Calculated properties

With SevenNet-0 (machine-learned potential), we obtain for strontium magnesium silicide (SrMgSi) (P4_2/mmc) a formation energy from the elements of -0.15 eV atom⁻¹.
With r2SCAN+D3(BJ)+SOC, we obtain for lanthanum scandium indium nitride (La2Sc3In2N7) (R3m) (on the lattice of Y2Sc3In2N7) a calculated bandgap energy of 0.73 eV.
Calculations on magnesium beryllium oxide (Mg2BeO3) (Cc) with HSEsol+SOC yield a calculated Eg (direct) of 5.922 eV and a hole effective mass (harmonic mean over directions) of 1.143 m₀.
Calculations on ordered CdSiP0.5Sb1.5 (C2) with LAK yield an effective mass of electrons of 0.13 m₀.
Calculations on SbAlF6 (R-3) (on the lattice of IrAlF6) with PET-OMat-S (machine-learned potential) yield a lowest ω_opt(Γ) (< 0 if imaginary) of 119.5 cm⁻¹.
As measured, AgAlS2 (chalcopyrite, I-42d) has a density of 3.94 g/cm³. Calculations on silver aluminum disulfide (P-4m2) with r2SCAN meta-GGA yield a mass density of 3.898 g/cm³, a mean distance to the closest neighbouring atom of 2.344 Å, a length of lattice vector a of 3.730 Å, a lattice constant c of 6.092 Å and a ⟨dNN⟩ (Al site, 4-fold coordination) of 2.273 Å.
With DFT-LDA, we obtain for InNbO4 (Pnc2) (-2.4% biaxial strain in the (001) plane) a calculated bandgap energy of 3.38 eV.
Calculations on ordered Sr0.5Ca0.5O (R-3m) with r2SCAN meta-GGA yield an average volume per atom of 15.4 Å³ per atom.
Calculations on Mg2NiCu (Fm-3m) with r2SCAN meta-GGA (remark: without LO-TO splitting) yield an ω_max(Γ) of 309 cm⁻¹.
Calculations on KSnH (Ama2) with r2SCAN meta-GGA yield a formation energy from the elements of -0.25 eV atom⁻¹.
Calculations on MgCu2Sn (Fm-3m) with DFT-LDA yield an average volume per atom of 15.1 Å³ per atom.
With r2SCAN meta-GGA, we obtain for sodium aluminum sulfide (NaAlS2) (C2/c) (on the lattice of InAlS2) a mean distance to the closest neighbouring atom of 2.389 Å and a ⟨dNN⟩ (Na site, 6-fold coordination) of 3.096 Å.